Simulation summary

Q: What does hybrid DFT (HSE06) give for Pt5Au (space group P4/mmm)?
A: The density of states within about 0.2 eV of the Fermi level is 1.059 states/eV per atom.

Q: What does rMS-RPBEl give for the Nb-Zn-Sn compound NbZn₆Sn (space group #123)?
A: The density of states within about 0.2 eV of the Fermi level is 0.389 states/eV per atom.

Task: estimate the hybrid DFT (HSE06) result for the Sr-Ag-Ga-In compound SrAg₂GaIn (space group #44).
Answer: density of states within about 0.2 eV of the Fermi level 0.333 states/eV per atom

Task: estimate the HSEsol result for the Mo-Pt compound MoPt₅ (space group #65).
Answer: density of states within about 0.2 eV of the Fermi level 0.726 states/eV per atom

Task: estimate the DFT (r2SCAN) result for the V-Mo-W compound VMo₂W₃ (space group #123).
Answer: density of states within about 0.2 eV of the Fermi level 0.452 states/eV per atom

Task: estimate the WC result for the Sc-Hf-Ir compound ScHfIr₂ (space group #65).
Answer: density of states within about 0.2 eV of the Fermi level 0.477 states/eV per atom and mean Fermi velocity 5.549 10⁵ m/s

Task: estimate the MVS result for the Nb-W compound NbW (space group #227).
Answer: density of states within about 0.2 eV of the Fermi level 0.697 states/eV per atom and mean Fermi velocity 6.695 10⁵ m/s

Q: What does HISS give for the iron phosphide FeP₂ (space group #140)?
A: The density of states within about 0.2 eV of the Fermi level is 0.321 states/eV per atom.

Q: What does DFT-PBEsol give for the vanadium molybdenum nitride VMoN (space group #74) (on the lattice of TiMoN)?
A: The density of states within about 0.2 eV of the Fermi level is 0.570 states/eV per atom, the Drude plasma energy (mean over directions) is 3.144 eV and the resistivity times mean free path, ρλ (mean over directions) is 16.19 10⁻¹⁶ Ω m².

Task: estimate the HISS result for the nickel indium tin antimonide Ni₂In₂SnSb (space group #115).
Answer: density of states within about 0.2 eV of the Fermi level 0.310 states/eV per atom

Q: What does PBEsol+SOC give for WSTe (space group C2/m)?
A: The density of states within about 0.2 eV of the Fermi level is 0.311 states/eV per atom.

Q: What does DFT (r2SCAN) give for C₂Ge₂TiV₃ (space group #156) (remark: doubtful)?
A: The density of states within about 0.2 eV of the Fermi level is 0.578 states/eV per atom.